First-principles data

Q: What does G0W0 with the Bethe-Salpeter equation (from r2SCAN) give for monoclinic indium niobate in No. 13?
A: The lowest direct excitonic transition energy from G₀W₀ and the Bethe–Salpeter equation is 4.53 eV and the calculated excitonic binding energy entering the optical bandgap is 0.64 eV.